DFT results

## monoclinic Pd₁₆AgAu in C2/m, monoclinic
GFN1-xTB (tight binding) results
energy of mixing from Pd8Au and Pd8Ag in the I4/mmm structure: -0.340 meV/atom